We ran r2SCAN on r2SCAN+rVV10 geometries on a surface O atom (bonded to Si, and to Hf of the adsorbate; 0.1 Å above the adsorbate-free surface's top heavy atom) beside reacted Hf(NEtMe)4 (turned into C12H34HfN4 (with H2 from the slab, on O)) on α-cristobalite SiO2(101) slab with single (Q3) silanols at a coverage of 4.9 nm⁻² (coverage 0.61 per nm²) (remark: other products may be lower) and found that its O Bader charge (ground state) is -1.47 e and its Bader charge on core-ionised O, counting the hole's positive charge is -0.84 e.